Calculations on the elementary step H2O* + I* → HI* + OH* on Si/Ti-terminated Ti5Si3(0001) with rev-vdW-DF2 (remark: not checked against measurements; the program warned about an electronic state) yield a Δ_rE for separately adsorbed species of 0.62 eV. Calculations on the reaction Si-C + HCl → Si-Cl + H-C of one molecule with one Si-C bond in hydrogenated amorphous silicon carbonitride (SiCN:H) with 21% H (modelled as Si46N32C26H28) (mean over 2 typical bonds) with r²SCAN on r²SCAN+rVV10 geometries (remark: the same calculation in r2SCAN+rVV10 missed its lab check on reaction energies; the glass is a bond-switching model; this glass's gap and easiest reactions may be those of defects; many such bonds gave no path) yield a reaction energy relative to the gas-phase molecule and the pristine glass (negative = exothermic) of -0.25 eV. Calculations on the etch step (*Ge)2GeBr2 + Br2(g) → (*Ge)GeBr3 + *GeBr (Br2 breaking the Ge-Ge back bond; once the site has reacted with 1 HBr) on Ge(111) with one H on each top Ge atom (1.25 nm² surface cell) with r²SCAN+rVV10 (remark: not checked against measurements; a ligand bridges two atoms, which the equation doesn't show; other bonds change too) yield a reaction energy referenced to the separated reactants of -0.35 eV. Calculations on the etch step (*N)2SiCl2 + HF(g) → (*N)SiCl2F + *NH (HF breaking the Si-N back bond; once the site has reacted with 1 HCl; the site also has a dative bond to *NH2) on β-Si3N4(0001) with 6.0 Cl and 6.0 NH per nm² (1.50 nm² cell) with RPBE//r²SCAN+rVV10 (remark: not checked against measurements; other bonds change too) yield a reaction energy E_rxn of product formation at the best site located, referenced to infinitely separated reactants of -2.28 eV.